DFT results

With DFT-r2SCAN, we obtain for HfAu₂ (No. 139) a density of 17.27 g/cm³, an energy above competing phases of -40 meV/atom, a cohesive energy of 5.00 eV/atom and a states at Fermi level of 0.37 per eV per atom.